DFT results

crystal; space group; system; functional; remark; result; observed
pyrite-type TiO2; Pa-3, cubic; -; vdW-DF; -; mean electron mass 0.81 electron masses; TiO2 (anatase, I41/amd): electron mass 1 m_e (single crystal)
Ba2TiSnO6; Fm-3m, cubic; (001) biaxial strain, ε = -0.75%; AM05; -; volume 13.4 Å³ per atom; -
TaPd7; C2/m, monoclinic; -; DFT (LDA); -; density of states within about 0.2 eV of the Fermi level 0.616 states/eV per atom; -
NiRhAl4; Cmmm; -; PET-OMat-S (machine-learned potential); without LO-TO splitting; top optical phonon 427 cm⁻¹; -
MnTiSb2; P-3m1, trigonal; with the lattice vectors of MnHfSb2; DFT (r2SCAN); -; "mean distance to the nearest neighbour 2.858 Å; mean distance from the Ti site to its 8 nearest neighbours 2.964 Å"; -
CoPt2Ni3GeSi5; Pmm2; -; r2SCAN-L; doubtful: it includes the strain energy of another functional's geometry; energy of formation -0.28 eV per atom; -
VSn2; P6_422, hexagonal; -; vdW-DF2; -; "density of states within about 0.2 eV of the Fermi level 0.787 states/eV per atom; spin polarisation near the Fermi level 23.21 %; largest spin moment on one atom 0.381 μB"; -
Ge7C; P-43m, cubic; (111) biaxial strain, ε = -1.6%; TPSS; -; density of states within about 0.2 eV of the Fermi level 0.079 states/eV per atom; -
CH3F; P2_1/c, monoclinic; P = 2 GPa; evGW0@r2SCAN; doubtful: the cells may differ in a second way, such as a distortion that only some of them made, so their differences needn't come from the stated change; calculated band gap 11.82 eV; -
RuIrNi3Al5; P4mm; +3% biaxial strain in the (001) plane; DFT-PBEsol; -; calculated band gap 0.00 eV; -
ordered GaSc0.5Al1.5N2P; Cm, monoclinic; (001) biaxial strain, ε = +1%; hybrid DFT (HSE06); -; calculated band gap 0.81 eV; -
Mo2NiPt; Pmm2, orthorhombic; P = 6 GPa; DFT-PBEsol; -; volume 13.6 Å³ per atom; -
PuO; R-3m; +0.8% uniaxial strain along [1-100]; hybrid DFT (HSE06); doubtful: the cells may be in different spin or electronic states, so their differences needn't come from the stated change; "density of states within about 0.4 eV of the Fermi level 0.233 states/eV per atom; largest spin moment on one atom 4.496 μB"; -
RbIBr; Cm; -; hybrid DFT (HSE06); doubtful; mean electron mass 0.40 electron masses; -
PdPt4; C2/m, monoclinic; ε = +1% along [010], all other strain components zero; DFT (LDA); -; density of states within about 0.2 eV of the Fermi level 1.926 states/eV per atom; -
NbMnFe; Imma, orthorhombic; -; DFT (r2SCAN); doubtful: a missing or small moment may come from starting with too little spin, or none; energy of formation 0.19 eV per atom; -
Y2S3; P-3m1; -; DFT-PBEsol; -; "shear modulus (Hill average) 18.23 GPa; Young's modulus (Hill average) 50.46 GPa; elastic constant C11 100.2 GPa; elastic constant C12 67.48 GPa; elastic constant C13 59.73 GPa"; -
ordered CuVSe1.5S1.5; Pm, monoclinic; -; DFT-PBEsol; -; energy of formation -0.52 eV per atom; -
PbHg4SeTe4; Imm2, orthorhombic; -; DFT (r2SCAN); -; mean electron mass 0.30 electron masses; -
CaHF; P-43m; -; PET-OMat-S (machine-learned potential); -; energy relative to the F-43m order -12.40 meV/atom; -
C6H6IP; P21/m; -2.4% uniaxial strain along [010]; optB88-vdW; -; hole mass (harmonic mean over directions) 2.816 m_e; -
ordered In0.5Al0.5P0.5As0.5; Pmm2, orthorhombic; -; GLLB-SC; doubtful; mean electron mass 0.32 electron masses; -
Au3Ge; Pm-3m, cubic; -; hybrid DFT (HSE06); doubtful: it includes the strain energy of another functional's geometry; energy of formation 0.14 eV per atom; -
Ti5Ta; P-62m, hexagonal; uniaxial [0001] strain of -2.4%; DFT (r2SCAN); -; volume 17.3 Å³ per atom; -